Formula & Space group & System & Theory & Computed E$_{g}$ (direct) [eV] \\
\hline
W4S7Se & Pm & -2.4% biaxial strain in the (001) plane, other dimensions held & HSE06@PBE & 1.660 \\
PbSnO2 & - & sheet, +1% uniaxial strain in its plane, at right angles to a shortest lattice vector & HSE06 & 3.384 \\
PbGe$_{2}$Se$_{3}$ & No. 164 & - & HSE06 & 0.418 \\
ScGe$_{2}$SbTe$_{5}$ & No. 156 & - & HSEsol & 0.694 \\
SnBr$_{4}$ (tetrabromostannane) & No. 14 & shear strain of +0.75% between the [010] and [001] directions & HSE06@PBE & 3.686 \\
Al2InN3 & Immm & - & HSE03 & 3.622 \\
Cd$_{4}$Mg$_{2}$Se$_{3}$Te$_{3}$ & No. 156 & -2.4% strain along the [11-20] axis, no transverse cell relaxation & r2SCAN & 0.900 \\
SnMgO$_{2}$ & No. 25 & - & HSE06@PBE & 2.190 \\